- Ba3AsPO2Se6 in P3m1: MS1 (remark: doubtful: the cell and its end members may not have kept one structure) energy of mixing from Ba3P2O2Se6 and Ba3As2O2Se6 in the P-3m1 structure 1.595 meV/atom